{"compound": "Ni2Pd2SnSi", "space_group": "P4mm, #99", "method": "r2SCAN meta-GGA", "C11 [GPa]": 188, "C12 [GPa]": 159, "C13 [GPa]": 133, "C33 [GPa]": 252, "C44 [GPa]": 51.4, "C66 [GPa]": 88.3}